{"formula": "Ta3SbS10", "sg": "Pm", "xc": "MACE-MPA-0+D3(BJ) (machine-learned potential)", "remark": "doubtful: it relaxed to a cell whose proportions differ from the given one's by over 8%", "formation energy [eV/atom]": -0.6}
{"formula": "AgCuTl₂S₄", "sg": "#82", "xc": "MACE-MPA-0 (machine-learned potential)", "formation energy [eV/atom]": -0.2}
{"formula": "Cd₆SSe₅", "sg": "#8", "xc": "DFT (r2SCAN)", "formation energy [eV/atom]": -0.8}
{"formula": "TiTaNb2N4", "sg": "P4/mmm", "xc": "optB86b-vdW", "formation energy [eV/atom]": -1.3}
{"formula": "rock-salt SiC", "sg": "Fm-3m", "xc": "TPSS", "remark": "doubtful: it includes the strain energy of another functional's geometry", "formation energy [eV/atom]": 0.3, "experimental value": "SiC (phase not stated): formation enthalpy = -15 kcal/mol (298 K)"}
{"formula": "Ni2AuIn2", "sg": "P3m1", "xc": "DFT (PBEsol)", "formation energy [eV/atom]": -0.2}
{"formula": "Al₃PAs₂", "sg": "#156", "xc": "r2SCAN+rVV10", "formation energy [eV/atom]": -0.6}
{"formula": "Cu4BiAs", "sg": "P4mm", "xc": "DFT (LDA)", "remark": "doubtful: it includes the strain energy of another functional's geometry", "formation energy [eV/atom]": 0.1}
{"formula": "Cd2Zn2Se3Te", "sg": "Pm", "xc": "DFT (PBEsol)", "formation energy [eV/atom]": -0.5}
{"formula": "PdIr3Ge2Si2", "sg": "Pm", "xc": "DFT (PBE)", "formation energy [eV/atom]": -0.5}
{"formula": "Ga₂AlAs₃", "sg": "#8", "xc": "DFT (PBE)", "formation energy [eV/atom]": -0.4}
{"formula": "InGa₃Sb₃As", "sg": "#38", "xc": "PBE+D3", "formation energy [eV/atom]": -0.1}